DFT results

[PBEsol + Boltzmann transport with a constant relaxation time] Au2ScAl in Fm-3m, r2SCAN structure (remark: the same calculation in r2SCAN missed its lab check on Hall coefficients for a constant mean free path): ordinary weak-field Hall coefficient at 295 K (negative if electron-like) = 0.115 ×10⁻¹⁰ m³/C
[binary-encounter-Bethe (BEB) theory on Hartree-Fock orbitals with an ωB97M-V threshold] gaseous RuH(PF3)2, name: hydridobis(trifluorophosphine)ruthenium (remark: not checked against measurements; Hartree-Fock's electronic state may differ from DFT's): total electron-impact ionization cross section at 50 eV = 12.8 Å², total electron-impact ionization cross section at 70 eV = 14.7 Å², total electron-impact ionization cross section at 100 eV = 15.4 Å², total electron-impact ionization cross section at 200 eV = 13.7 Å², total electron-impact ionization cross section at 500 eV = 8.89 Å², total electron-impact ionization cross section at 1000 eV = 5.62 Å²
[HSE06 on r²SCAN+rVV10 geometries] vacancy-compensated Dy-doped ZrO2 (monoclinic, P21/c) with 18.8% Dy on cation sites and 4.69% vacancies on O sites, cell and ions relaxed to zero stress, single Zr26Dy6O61 SQS cell (remark: not checked against measurements; the polar phase is strongly distorted; a more distorted form of the stress-free polar phase is lower): energy relative to the polar Pca21 phase = -35.7 meV per formula unit
[rev-vdW-DF2] single Cu-for-Al substitution in the terminating Al plane of Al3Ta(110): height of Cu above the clean surface's top atoms = -0.14 Å, displacement of Cu from the lattice site = 0.14 Å, distance from Cu to the nearest Al = 2.45 Å, distance from Cu to the nearest Ta = 2.82 Å, Bader charge of Cu = -0.94 e, largest displacement of a host atom = 0.12 Å
[r²SCAN+rVV10] Mn(EtCp)2 adsorbed on bare Cu(111), not dissociated, surface concentration 0.67E14 cm-2 (remark: this method missed its lab check): adsorption energy (negative if bound) = -1.25 eV
[HISS] α-quartz SiO2 in P3_221, defect pair of magnesium replacing silicon and hydrogen in an interstitial position, net spin moment: 1 μB for charge +2, 0 μB for charge +1 (remark: it has rearranged away from the named sites; the same atoms are lower as another defect): mass-weighted displacement ΔQ between the charge states (+2/+1) = 2.64 amu^½ Å, largest displacement of an atom between the charge states (+2/+1) = 0.28 Å
[hybrid DFT (HSE06)] As2Se3 in C2/m, C on As's site, on the 4i site with 3 Se neighbours at a mean 2.47 Å (remark: this method missed its lab check): highest stable charge = 1 e, lowest stable charge = -1 e
[DFT (LDA)] polar orthorhombic (Pca21) ZrO2 with La on 3.12% of the cation sites, Al on 3.12% of the cation sites and compensating vacancies on 1.56% of the O sites, stress-free, one quasi-random Zr30LaAlO63 cell, uniform polarization reversal with oxygen crossing the cation planes, through Pbcm (remark: not checked against measurements): switching barrier = 121.3 meV per formula unit, energy of the reversed state relative to the start, with the dopants left in place = 0.4 meV per formula unit, spontaneous polarization (half the charge switched along c) = 67.0 μC/cm²
[transition-state theory on ωB97M-V//r²SCAN+rVV10] amorphous Ta2O5 with 4.7 OH per nm², reaction Ru(EtCp)(NC4H4) → RuC11H13N(H)* (in which the surface's O-H bond parts, with what it took from the surface in brackets; Ru(EtCp)(NC4H4) = (ethylcyclopentadienyl)(pyrrolyl)ruthenium), 1.27 nm² cell, gas at 10 Pa (remark: r2SCAN+rVV10 missed its lab check on sticking probabilities; no saddle was found; one patch of a glass that a learned potential made; the path is probably at a poor site; the slab has a lower form): log10 of the forward rate per site in s⁻¹, ignoring the reverse reaction (250 °C) = 4.2
[DFT (r2SCAN)] amorphous multicomponent oxide with In, Ga and Zn cations in a mole ratio of 4:1:1, In atom (bonded to 5 O and 1 H; to 6 O without the defect; 2.14 Å from the defect) at an O vacancy holding two H (charge +2; as one H on metal and a hydroxyl; the missing O was bonded to 3 In and 1 Ga; nearest metals In at 2.2 Å, In at 2.2 Å, In at 2.3 Å, Ga at 2.4 Å and In at 3.1 Å) (remark: not checked against measurements; a learned potential made the glass; without the cell's charged background, about 0.2 eV higher per unit of positive charge; with the core hole its sign may differ): initial-state In 1s binding-energy shift (relative to its element's mean in the defect-free film) = 0.27 eV, initial-state In 1s binding-energy shift (relative to the same atom without the defect) = 0.34 eV
[r²SCAN+rVV10] polar Pca2₁ phase of Hf0.5Zr0.5O2 with 12.5 cat.% Al and compensating vacancies on 3.12% of O sites, single-domain (001) epitaxial film at 0% in-plane biaxial strain, single Hf14Zr14Al4O62 SQS, 1 ∥ long axis, 3 ∥ polarization defined relative to the fluorite phase (remark: not checked against measurements; a more distorted form of the stress-free polar phase is lower; linear only in small strains): piezoelectric constant d33,f of a clamped film (along its normal) = -15.16 pm/V
[DFT (LDA)] hafnium-doped wurtzite AlN (6.25% of the cation sites) with 2.08% compensating cation vacancies, (0001)-oriented film at -3% biaxial strain, single Al44Hf3N48 special quasirandom structure, monodomain (remark: the same calculation in r2SCAN+rVV10 missed its lab check): piezoelectric constant d33,f of a clamped film (along its normal) = 3.04 pm/V
[rev-vdW-DF2//r²SCAN+rVV10] hexafluoroacetylacetone (enol) adsorbed on fluorinated monoclinic HfO2(-111), with 18.3 F per nm², not dissociated, surface concentration 0.76E14 cm-2 (remark: not checked against measurements; the surface is metastable, as it has a lower form; a bond of the surface opens): adsorption energy (negative if bound) = -0.63 eV
[DFT (r2SCAN)] amorphous multicomponent oxide with In, Ga and Zn cations in a mole ratio of 4:2:3, O atom (neighbours Zn at 2.01 Å (which has 5 O), In at 2.15 Å (5 O), In at 2.22 Å (6 O), In at 2.24 Å (5 O)), no defects, quench #5 (remark: not checked against measurements; a learned potential made the glass): initial-state O 1s binding-energy shift (relative to its element's mean in the defect-free film) = 0.03 eV
[DFT (PBEsol)] Σ17 (530)[001] STGB in CsCl-type IrAl (remark: not checked against measurements): work of separation = 3.36 J/m²
[HSE06 on r²SCAN geometries] amorphous multicomponent oxide with In, Ga and Zn cations in a mole ratio of 2:1:2, Zn atom (bonded to 4 O; 2.13 Å from the defect) at an O vacancy (charge +2; the missing O was bonded to 2 Ga and 1 Zn; nearest metals Zn at 2.1 Å, Ga at 2.3 Å, Ga at 2.8 Å, Zn at 3.1 Å and In at 3.1 Å) (remark: such values missed their lab check; a learned potential made the glass): quadrupole coupling C_Q of ⁶⁷Zn = 49.3 MHz
[ωB97M-V//ωB97X-D3(BJ)] gas-phase dissociative ionization e⁻ + Ni(CO)2(PMe3) → Ni(CO)(PMe3) + CO⁺ + 2 e⁻ (remark: not checked against measurements): thermochemical threshold energy at 0 K = 15.57 eV
[DFT (r2SCAN)] H_i defect in amorphous In-Ga-Zn oxide, cation ratio In:Ga:Zn = 5:1:3, -1 charge state, OH with O bonded to In×2 (2.20/2.29 Å), d(H···O) = 1.88 Å to the next O (remark: a learned potential made the glass; this method's wavenumbers just missed their lab check): harmonic O-H stretch wavenumber = 3393 cm-1, O-H bond length = 0.982 Å, Bader charge of H = 0.57 e
[ωB97M-V/SMD//B3LYP-D4 with 12 explicit outer waters plus a DLPNO-CCSD(T) correction found without them] C4H3O4⁻ = C4H2O4²⁻ + H⁺ in water, ligand, in any protonation state: maleate (remark: the method's mean absolute error on like measurements is 1.0 log units): pKa at 25 °C = 5.1
[r²SCAN+rVV10] porous organosilicate glass (SiCOH) with two methyl groups to three Si (modelled as Si27C18O45H54), reaction Si-O + HCl → Si-Cl + H-O of one molecule with one Si-O bond, at one 1.62 Å bond picked as typical, with the attacked Si bonded to 3 O and 1 C, and the leaving O to 2 Si at an angle of 141° to the bond, with the molecule beside it, before it reacts (remark: the glass is a bond-switching model): Bader charge of the attacked Si = 3.15 e, Bader charge of the leaving O = -1.63 e, Bader charge of the molecule's Cl = -0.39 e, Bader charge of the transferred H = 0.37 e
[r²SCAN+rVV10] initially unpassivated molybdenum (110) surface with chlorine adsorbed to an areal density of 3.6 atoms/nm², removal of one surface atom as Mo(g), 0.84 nm² surface cell (remark: not checked against measurements; an upper bound): removal energy (at the easiest site found, with any ligands taken from the surface) = 6.94 eV
[r²SCAN with semicore states] a-InGaZnO4 (low density, 5.53 g/cc), O atom (bonded to 2 In and 1 Ga at 1.87 to 2.17 Å), no defects, quench #4 (remark: such values missed their lab check; a learned potential made the glass): quadrupole coupling C_Q of ¹⁷O = 3.21 MHz
[r²SCAN ΔSCF on HSE06 geometries] Hf0.5Zr0.5O2/SiO2 gate stack on Si(001), O atom (bonded to 2 Hf at 2.02 to 2.11 Å and 1 Zr at 2.12 Å; 0.6 Å into the amorphous Hf0.5Zr0.5O2 from the SiO2/Hf0.5Zr0.5O2 interface nearest the channel's upper face) in a stack (remark: atoms' shifts narrowly missed their lab check; one small model of the interface; a final state kept from drawing electrons into an empty level; includes this model's interface dipole): core-level O 1s binding-energy shift (relative to the mean line inside the amorphous SiO2 on the channel's upper face) = -0.98 eV
[scalar-relativistic PBE0] isolated Y⁰–Te⁰ atom pair, lowest electronic state found, relative to the separated-atom limit (remark: not checked against measurements): interaction energy (0.35 Å apart) = 8060.1 eV, interaction energy (0.4 Å apart) = 5536.6 eV, interaction energy (0.45 Å apart) = 3947.0 eV, interaction energy (0.5 Å apart) = 2921.1 eV, interaction energy (0.6 Å apart) = 1697.2 eV, interaction energy (0.7 Å apart) = 1008.6 eV